Calculated properties

Task: estimate the DFT-PBEsol result for NaSc2AgO4 (C2/m).
Answer: hole mass (harmonic mean over directions) 1.813 m_e, shear modulus (Hill average) 39.74 GPa and Young's modulus (Hill average) 105.5 GPa

Task: estimate the PBE+rVV10L result for Ge2BiSbSe5 (Cm) (remark: doubtful: the gap is so narrow that the bands may be inverted).
Answer: hole mass (harmonic mean over directions) 0.248 m_e

Q: What does DFT-PBEsol give for Ga4Al2As3P3 (P1)?
A: The hole mass (harmonic mean over directions) is 0.246 m_e and the energy of mixing from Ga2AlP3 and Ga2AlAs3 in the Cc structure is 7.293 meV/atom.

Task: estimate the DFT-r2SCAN result for ScInCd2Al2O8 (Pm) (remark: doubtful).
Answer: hole mass (harmonic mean over directions) 3.421 m_e

Task: estimate the rSCAN result for CsK3F4 (Pm-3m) (remark: doubtful).
Answer: hole mass (harmonic mean over directions) 1.365 m_e

Task: estimate the vdW-DF2 result for a sheet of ZrGeTe4 (Cmc21) (1 layer).
Answer: hole mass (harmonic mean over directions) 0.188 m_e

Q: What does PBE+D3(BJ) give for a free-standing 2D crystal of P-AuBr (layer count 1) (remark: doubtful)?
A: The hole mass (harmonic mean over directions) is 0.532 m_e.

Task: estimate the r2SCAN+D4 result for Bi2Sb2SSe5 (Pm).
Answer: hole mass (harmonic mean over directions) 0.195 m_e

Q: What does DFT-r2SCAN give for Sr2PbAl3Ge3H3 (R3)?
A: The hole mass (harmonic mean over directions) is 0.621 m_e and the highest zone-centre vibration of the computed cell is 1368 cm⁻¹.

Task: estimate the DFT-PBE result for Pb3GeTeSe3 (Cm).
Answer: hole mass (harmonic mean over directions) 0.327 m_e, highest zone-centre vibration of the computed cell 176.5 cm⁻¹ and energy of mixing from Ge4TeSe3 and Pb4TeSe3 in the R3m structure 1.358 meV/atom

Q: What does DFT-r2SCAN give for SnBiSbTe4 (R3m)?
A: The hole mass (harmonic mean over directions) is 0.069 m_e.

Task: estimate the DFT-PBEsol result for Lu2SO2 (Ima2).
Answer: hole mass (harmonic mean over directions) 1.771 m_e, shear modulus (Hill average) 55.06 GPa, Young's modulus (Hill average) 144.0 GPa, highest zone-centre vibration of the computed cell 556.8 cm⁻¹, Poisson's ratio (Hill average) 0.308 and longitudinal speed of sound in a polycrystal 4.809 km/s

Task: estimate the DFT (LDA) result for HfSn2S5Se (Cm) (remark: doubtful: the gap is so narrow that the bands may be inverted).
Answer: hole mass (harmonic mean over directions) 0.389 m_e

Q: What does DFT (LDA) give for Mg2ZnCd3O6 (Cm)?
A: The hole mass (harmonic mean over directions) is 0.504 m_e and the energy of mixing from MgZn2O3 and MgCd2O3 in the Cm structure is -4.577 meV/atom.

Q: What does DFT (LDA) give for ScSb3Se2Te4 (Pm)?
A: The hole mass (harmonic mean over directions) is 0.133 m_e.

Q: What does PBE+D3 give for a free-standing 2D crystal of Bi2Sb2Se3Te3 (Cm) (thickness of 2 layers)?
A: The hole mass (harmonic mean over directions) is 0.304 m_e.

Q: What does optB88-vdW give for TiSn2SiO8 (P3m1)?
A: The hole mass (harmonic mean over directions) is 2.777 m_e.

Q: What does r2SCAN+D3(BJ) give for Al5Ga3Te3Se3S2 (Pm)?
A: The hole mass (harmonic mean over directions) is 0.316 m_e and the energy of mixing from Ga8Te3Se3S2 and Al8Te3Se3S2 in the Pm structure is -21.75 meV/atom.

Task: estimate the vdW-DF-cx result for CsNaF2 (R-3m) (remark: doubtful).
Answer: hole mass (harmonic mean over directions) 2.338 m_e

Task: estimate the PBE+D3(BJ) result for ZnPS3 (C2/m).
Answer: hole mass (harmonic mean over directions) 0.628 m_e

Task: estimate the DFT (LDA) result for a free-standing 2D crystal of HfSn4S10 (C2/m) (thickness of 2 layers) (remark: doubtful: the k-mesh, or the interpolation on it, may be too coarse).
Answer: hole mass (harmonic mean over directions) 2.029 m_e

Task: estimate the PBE+D3(BJ) result for a free-standing 2D crystal of Hf2TiSnS8 (Cm) (thickness of 2 layers).
Answer: hole mass (harmonic mean over directions) 0.397 m_e

Task: estimate the SCAN result for Sr4Zr2SnPbO12 (P4/m) (remark: doubtful).
Answer: hole mass (harmonic mean over directions) 2.540 m_e

Q: What does DFT-PBEsol give for RbNiCl3 (P63/mmc) (remark: doubtful)?
A: The hole mass (harmonic mean over directions) is 1.444 m_e.

Q: What does DFT (LDA) give for ordered Cd0.2Zn0.8S (I-4m2)?
A: The hole mass (harmonic mean over directions) is 0.342 m_e.

Q: What does PBE+D3(BJ) give for a sheet of Sb2Te3 (Pnma) (2 layers) (remark: doubtful)?
A: The hole mass (harmonic mean over directions) is 0.664 m_e.

Task: estimate the DFT (LDA) result for ScIn2GaO6 (R3) (remark: doubtful).
Answer: hole mass (harmonic mean over directions) 1.964 m_e

Q: What does rev-vdW-DF2 give for ordered MoS1.5Se0.5 (Pm)?
A: The hole mass (harmonic mean over directions) is 0.815 m_e.

Task: estimate the DFT-PBE result for TeSeO6 (P2_1/c) (remark: doubtful).
Answer: hole mass (harmonic mean over directions) 1.851 m_e

Task: estimate the PBEsol+D3(BJ) result for a free-standing 2D crystal of BiSbTe3 (R3m) (layer count 1).
Answer: hole mass (harmonic mean over directions) 0.330 m_e

Q: What does MS2 give for Mg5Cd2Se7 (Immm)?
A: The hole mass (harmonic mean over directions) is 0.878 m_e.

Q: What does rev-vdW-DF2 give for a free-standing 2D crystal of Tl4O3 (P2_1/m) (thickness of 2 layers)?
A: The hole mass (harmonic mean over directions) is 0.743 m_e.